First-principles data

HISS run on 4H-CSi, v_Si-v_C complex, on the hexagonal site of Si and the quasi-cubic site of C, net spin 1 μB at charge +1 and 2 μB at charge 0 (remark: the spin is unsure; may be a broken-symmetry spin state) finished: mass-weighted displacement ΔQ between the charge states (+1/0) = 0.75 amu^½ Å, largest displacement of an atom between the charge states (+1/0) = 0.07 Å
r2SCAN meta-GGA run on sapphire (Al2O3), S_O defect, net spin 1 μB at charge +1 and 0 μB at charge 0 (remark: one charge is never the lowest (negative U)) finished: mass-weighted displacement ΔQ between the charge states (+1/0) = 1.22 amu^½ Å, largest displacement of an atom between the charge states (+1/0) = 0.13 Å